DFT results

Rb3Ge3BrCl2I6 [Cm] by DFT-LDA -> directionally averaged hole effective mass (harmonic mean) 0.051 mₑ
monoclinic KRb3Ta4O12 [#8] by DFT-LDA (remark: doubtful) -> directionally averaged hole effective mass (harmonic mean) 5.629 mₑ
Ga4TeSe2S [Cm] by r2SCAN+D3(BJ) -> directionally averaged hole effective mass (harmonic mean) 0.352 mₑ, Hill shear modulus 18.81 GPa, VRH-averaged elastic modulus E 46.62 GPa, E_mix (ref. Ga4Se3S and Ga4Te3S, both Cm) 14.39 meV per atom, isotropic Poisson ratio (VRH) 0.239
Sn3ZnO4 [Pmm2] by PBE+D3(BJ) -> directionally averaged hole effective mass (harmonic mean) 0.662 mₑ
β-quartz GeO2 by r²SCAN (remark: doubtful) -> directionally averaged hole effective mass (harmonic mean) 3.521 mₑ
monoclinic In4Al2P3As3 [#8] by GGA-PBEsol -> directionally averaged hole effective mass (harmonic mean) 0.129 mₑ
GeSnSi4N8 [Pm] by r²SCAN (remark: doubtful) -> directionally averaged hole effective mass (harmonic mean) 1.570 mₑ
monoclinic Hg4SnGeSe8 [#5] by GGA-PBE -> directionally averaged hole effective mass (harmonic mean) 0.145 mₑ, E_mix (ref. Hg2SnSe4 and Hg2GeSe4, both I-4) 2.311 meV per atom
Al2InGaSe4, 2D form by GGA-PBE (remark: doubtful) -> directionally averaged hole effective mass (harmonic mean) 8.010 mₑ
orthorhombic BN [#42], 2D form, thickness 1 layer by DFT-LDA -> directionally averaged hole effective mass (harmonic mean) 0.627 mₑ
WMo2S3Se3 [Cm] by rev-vdW-DF2 -> directionally averaged hole effective mass (harmonic mean) 0.763 mₑ
monoclinic In2Al8P5Sb4As [#8] by r²SCAN -> directionally averaged hole effective mass (harmonic mean) 0.299 mₑ, E_mix (ref. In2Al8P5Sb5 and In2Al8P5As5, both Cm) 7.325 meV per atom
cubic B4PN3 [#215] by r²SCAN -> directionally averaged hole effective mass (harmonic mean) 0.413 mₑ, E_mix (ref. BN and BP, both F-43m) 509.9 meV per atom
ordered PbSe0.5S0.5, 2D form by GGA-PBE -> directionally averaged hole effective mass (harmonic mean) 0.158 mₑ
rhombohedral ordered WSe1.75S0.25 [#160], 2D form, thickness 1 layer by r2SCAN+D3(BJ) -> directionally averaged hole effective mass (harmonic mean) 0.419 mₑ
monoclinic Sb4SeS3I4 [#6] by PBE+D3(BJ) -> directionally averaged hole effective mass (harmonic mean) 1.037 mₑ, E_mix (ref. SbSeI and SbSI, both Pnma) 1.872 meV per atom
trigonal Mg6SeS5 [#157] by GLLB-SC -> directionally averaged hole effective mass (harmonic mean) 0.794 mₑ
monoclinic Ga4TeSeS2 [#8] by MS2 -> directionally averaged hole effective mass (harmonic mean) 0.438 mₑ
monoclinic ordered In1.5Al0.5O3 [#8] by GGA-PBEsol -> directionally averaged hole effective mass (harmonic mean) 1.515 mₑ, highest Gamma-point phonon wavenumber of the calculated cell 686.6 cm⁻¹
tetragonal Cs2PbSnCl6 [#123] by DFT-LDA -> directionally averaged hole effective mass (harmonic mean) 0.115 mₑ
orthorhombic SnO [#31], 2D form, thickness 1 layer by rev-vdW-DF2 -> directionally averaged hole effective mass (harmonic mean) 0.992 mₑ
SnSiO4 [Pnc2] by PBE+D3 (remark: doubtful) -> directionally averaged hole effective mass (harmonic mean) 1.945 mₑ
orthorhombic ordered Li3Sb0.5As0.5 [#38] by GGA-PBEsol -> directionally averaged hole effective mass (harmonic mean) 0.445 mₑ, E_mix (ref. Li3Sb and Li3As, both P63/mmc) 9.644 meV per atom
Mo2SSe3 [Cm] by r2SCAN+rVV10 -> directionally averaged hole effective mass (harmonic mean) 0.799 mₑ
trigonal TiSn2SiO8 [#156] by r²SCAN -> directionally averaged hole effective mass (harmonic mean) 3.095 mₑ
rhombohedral CuAg3SO [#160] by r²SCAN -> directionally averaged hole effective mass (harmonic mean) 0.459 mₑ, highest Gamma-point phonon wavenumber of the calculated cell 606.6 cm⁻¹, E_mix (ref. Ag4SO and Cu4SO, both P-43m) -21.38 meV per atom
Cd2MnS3 [Imm2] by PBE+U -> directionally averaged hole effective mass (harmonic mean) 0.294 mₑ, highest spin moment of any atom 4.254 μ_B
monoclinic Mo2WSe3Te3 [#8] by r2SCAN+D3(BJ) -> directionally averaged hole effective mass (harmonic mean) 1.219 mₑ, E_mix (ref. MoSeTe and WSeTe, both R3m) -2.091 meV per atom
rhombohedral NaLiTaNbS6 [#146] by LAK -> directionally averaged hole effective mass (harmonic mean) 1.097 mₑ
monoclinic HfGeSi4N8 [#6] by optB86b-vdW -> directionally averaged hole effective mass (harmonic mean) 1.293 mₑ
Na4MgZnSi2O8 [P1] by r²SCAN (remark: doubtful) -> directionally averaged hole effective mass (harmonic mean) 6.086 mₑ
Sn2PtS3Se3 [Cm] by GGA-PBE -> directionally averaged hole effective mass (harmonic mean) 0.705 mₑ